First-principles data

| Formula | Symmetry | System | Functional | Remark | Result |
|---|---|---|---|---|---|
| trigonal BaSi₂ | - | r2SCAN structure | PBEsol + Boltzmann transport with a constant mean free path | the same calculation in r2SCAN missed its lab check | ordinary low-field Hall coefficient RH for B ∥ a at 295 K (negative for electrons) 0.345 ×10⁻¹⁰ m³/C; RH (ordinary, B → 0, B ∥ c, T = 295 K, negative if electron-like) -1.28 ×10⁻¹⁰ m³/C; ordinary Hall coefficient R0 in the weak-field limit at 295 K, averaged over directions (negative for electron-like carriers) -0.196 ×10⁻¹⁰ m³/C |
| AuLi₂Sb | No. 216 | r2SCAN structure | HSE06 + Boltzmann transport with a constant mean free path | the same calculation in r2SCAN missed its lab check; its Fermi surface is small, so slight doping could change this greatly; the lattice has imaginary phonons at 295 K in one or more functionals | ordinary Hall coefficient for ωcτ ≪ 1 at 295 K (RH < 0 for electrons) -123 ×10⁻¹⁰ m³/C |
| RhBe | Pm-3m | r2SCAN structure | HSE06 + Boltzmann transport with a constant mean free path | the same calculation in r2SCAN missed its lab check | ordinary Hall coefficient for ωcτ ≪ 1 at 295 K (RH < 0 for electrons) 1.23 ×10⁻¹⁰ m³/C |
| C15 LaPt₂ | - | r2SCAN structure | r2SCAN with spin–orbit coupling + Boltzmann transport with a constant mean free path | the same calculation in r2SCAN missed its lab check | ordinary Hall coefficient for ωcτ ≪ 1 at 295 K (RH < 0 for electrons) 16.1 ×10⁻¹⁰ m³/C |
| ordered Mg₀.₅Hg₀.₅ | No. 221 | r2SCAN structure | r2SCAN + Boltzmann transport with a constant mean free path | this method missed its lab check; the mean Hall coefficient's sign depends on the scattering that is assumed; the bands' parts of the mean Hall coefficient nearly cancel, so unequal scattering could change even its sign | ordinary Hall coefficient for ωcτ ≪ 1 at 295 K (RH < 0 for electrons) -0.219 ×10⁻¹⁰ m³/C |
| LaPd₂Sb₂ | No. 129 | r2SCAN structure | HSE06 + Boltzmann transport with a constant mean free path | the same calculation in r2SCAN missed its lab check | ordinary low-field Hall coefficient RH for B ∥ a at 295 K (negative for electrons) 4.96 ×10⁻¹⁰ m³/C; RH (ordinary, B → 0, B ∥ c, T = 295 K, negative if electron-like) -0.507 ×10⁻¹⁰ m³/C; ordinary Hall coefficient R0 in the weak-field limit at 295 K, averaged over directions (negative for electron-like carriers) 3.14 ×10⁻¹⁰ m³/C |
| La₇Ni₃ | No. 186 | r2SCAN structure | r2SCAN + Boltzmann transport with a constant mean free path | this method missed its lab check; the bands' parts of the mean Hall coefficient nearly cancel, so unequal scattering could change even its sign | ordinary low-field Hall coefficient RH for B ∥ a at 295 K (negative for electrons) 2.01 ×10⁻¹⁰ m³/C; RH (ordinary, B → 0, B ∥ c, T = 295 K, negative if electron-like) -13.4 ×10⁻¹⁰ m³/C; ordinary Hall coefficient R0 in the weak-field limit at 295 K, averaged over directions (negative for electron-like carriers) -3.12 ×10⁻¹⁰ m³/C |
| L12 Al₃Zr | No. 221 | r2SCAN structure | HSE06 + Boltzmann transport with a constant mean free path | the same calculation in r2SCAN missed its lab check | ordinary Hall coefficient for ωcτ ≪ 1 at 295 K (RH < 0 for electrons) -2.45 ×10⁻¹⁰ m³/C |